Calculated properties

* CePuCl6 (space group P-6): r²SCAN+U per-atom electron population of the occupied Ce(5d) states 1.5, per-atom electron population of the occupied Ce(4f) states 1.2, occupied Ce 4f band center relative to the valence band maximum -0.20 eV, per-atom electron population of the occupied Pu(6d) states 1.7, per-atom electron population of the occupied Pu(5f) states 5.2, occupied Pu 5f band center relative to the valence band maximum -1.02 eV
* BiLaS3 (space group P21/m): r²SCAN+rVV10 E_above_hull 0.0 meV per atom, cohesive energy Ec 4.71 eV atom⁻¹, mass density 5.96 g/cm³, formation energy per atom including spin-orbit coupling -1.440 eV atom⁻¹
* O4Sr2Zr (space group Pbam): r2SCAN average Sr Bader charge 1.57 e, average Zr Bader charge 2.62 e, average O Bader charge -1.44 e
* N6NpPu2Y3 (space group C2/m): r2SCAN N_4d(EF) of Y in states/(eV·Y atom) 0.077, N_6d(EF) of Np in states/(eV·Np atom) 0.15, N_5f(EF) of Np in states/(eV·Np atom) 0.14, N_6d(EF) of Pu in states/(eV·Pu atom) 0.066, N_5f(EF) of Pu in states/(eV·Pu atom) 0.82, N_2p(EF) of N in states/(eV·N atom) 0.015
* TaTiW (space group P3m1): r2SCAN (remark: metallic, and in good metals electrons carry most of the heat) Pugh ratio (K/G) 2.65, longitudinal acoustic velocity 4.71 km/s, transverse sound velocity 2.36 km/s, average speed of sound 2.65 km/s, Debye temp. 308 K, glass limit of κ_lat 0.80 W/(m·K)
* BaCu2GeS3Se (space group P1): r2SCAN modulus of the germanium nuclear quadrupole coupling e²Qq/h 5.33 MHz, highest-frequency Ge NQR line 0.864 MHz, electric field gradient Vzz at Se 29.1 ×10²¹ V/m², quadrupole asymmetry parameter for selenium 0.53
* Y2Pt2Ga (space group Immm): r2SCAN electric field gradient Vzz at Y 4.25 ×10²¹ V/m², quadrupole asymmetry parameter for yttrium 0.98, electric field gradient Vzz at Ga 6.17 ×10²¹ V/m², quadrupole asymmetry parameter for gallium 0.88, modulus of the gallium nuclear quadrupole coupling e²Qq/h 25.5 MHz, highest-frequency Ga NQR line 14.3 MHz
* Ca3N4Pu (space group C2/m): r2SCAN average Ca Bader charge 1.45 e, average Pu Bader charge 2.07 e, average N Bader charge -1.61 e
* C21H13BF2N2S (space group P-1): r²SCAN+rVV10 electric field gradient Vzz at B -0.25 ×10²¹ V/m², quadrupole asymmetry parameter for boron 0.87, modulus of the boron nuclear quadrupole coupling e²Qq/h 0.249 MHz, highest-frequency B NQR line 0.139 MHz, electric field gradient Vzz at S 18.7 ×10²¹ V/m², quadrupole asymmetry parameter for sulfur 0.99
* Ga3Mg3Pt (space group C2/m): r2SCAN compression modulus 64 GPa
* GeNNiSr (space group P4/nmm): r2SCAN mean atomic volume 16 Å3/atom
* PbS2Sr (space group P4/mmm): r²SCAN+rVV10 E_f -1.6 eV atom⁻¹
* Ag2Ir3O8 (space group C2/m): r2SCAN nearest-neighbour Ir–O distance 1.93 Å, nearest-neighbour Ag–O distance 2.21 Å
* Mg5MnI12 (space group C2/m): r²SCAN+U+rVV10 E_f -1.2 eV atom⁻¹
* BrHIRb (space group Pm): r²SCAN+rVV10 E_above_hull 56 meV per atom, cohesive energy Ec 2.49 eV atom⁻¹, mass density 3.33 g/cm³, formation energy per atom including spin-orbit coupling -0.958 eV atom⁻¹
* Au2Cu6Mn (space group C2/m): r2SCAN worst-axis ρ0λ 13.6 ×10⁻¹⁶ Ω m²
* Li4MgGe2S7 (space group Cc): r2SCAN electron effective mass for density of states calculations 3.7 m₀, conduction band effective density of states Nc at 300 K 1.8e+20 per cm³, energy difference between the first and second conduction bands 0.00 eV, mh 1.7 m₀, hole density-of-states effective mass 2.4 m₀, effective density of states in the valence band at 300 K 9.2e+19 per cm³
* Sr2CuPtO6 (space group P21/c): r²SCAN+U magnetic moment on the copper atom 0.73 Bohr magnetons, magnetic moment on the platinum atom 0.57 Bohr magnetons
* CaMg14Cu (space group Amm2): r2SCAN calculated bandgap energy 0.0 eV
* C2Cl10KLa5 (space group P21/c): r²SCAN with spin–orbit coupling energy separation of the spin-split valence bands 0.00 meV, valence-band linear Rashba/Dresselhaus spin-splitting coefficient 0.00 eV Å, magnitude of the conduction-band spin splitting 0.00 meV, k-linear conduction-band spin-splitting coefficient 0.00 eV Å
* MnO3Ti (space group R-3c): r²SCAN+U E_above_hull 75 meV per atom, mass density 4.73 g/cm³ [expt.: MnO3Ti (pyrophanite, R-3): density 4.54 g/cm³]
* FePd2Au2 (space group I4/mmm): r2SCAN average interband ε₂ between 800 and 2500 nm 46
* AlF6LiMn (space group P-31c): r²SCAN+U average electron effective mass 0.62 m₀
* Ca2FeAl2Si3O13 (space group P21/m): HSE06 calculated bandgap energy 1.9 eV